Within LAK with a full core hole on r²SCAN geometries, an O atom (neighbours Ga at 1.92 Å (which has 4 O), In at 2.19 Å (5 O), In at 2.23 Å (5 O), Zn at 2.23 Å (4 O); 3.85 Å from the defect) at an O vacancy (charge 0; the missing O was bonded to 2 Ga and 1 Zn; nearest metals Ga at 2.1 Å, Ga at 2.4 Å, Zn at 2.6 Å, In at 3.6 Å and In at 3.6 Å) in low-density amorphous structure of InGaZnO$_4$ at 4.75 grams per cubic centimetre (1 eV broadening, energy scale calibrated to ZnO's measured peak) (remark: not checked against measurements; a learned potential made the glass) is found to have a peak cross-section of the O K-edge absorption (1st of 4 peaks) of 1.08 Mb, a peak cross-section of the O K-edge absorption (2nd of 4 peaks) of 0.75 Mb, a peak cross-section of the O K-edge absorption (3rd of 4 peaks) of 0.68 Mb and a peak cross-section of the O K-edge absorption (4th of 4 peaks) of 0.40 Mb.